Simulation summary

DFT-r2SCAN run on (0001) hexagonal diamond Sn surface in P6_3/mmc, No. 194, slab thickness 7.6 Å, H-passivated finished: EA = 4.35 eV